Calculated properties

* tetragonal CsLaF₄ in P4/mmm: r²SCAN static dielectric constant 8.4
* monoclinic K₂MoSe₄ in P2₁/m: r²SCAN+rVV10 static dielectric constant 8.2
* monoclinic LiZr₂N₃ in C2/m: r²SCAN static dielectric constant 124.2
* Hf(CN2)2 in C2/m: r²SCAN+D4 static dielectric constant 14.7
* CsTlO2 in I4/mcm: r²SCAN static dielectric constant 12.4
* orthorhombic PbMgSe₂ in Pmn2₁: r²SCAN+rVV10 static dielectric constant 40.1
* monoclinic Be₂VO₃F₃ in C2: r²SCAN static dielectric constant 5.2
* cubic Ac₃Cu₃Sb₄ in I4̄3d: r²SCAN static dielectric constant 26.1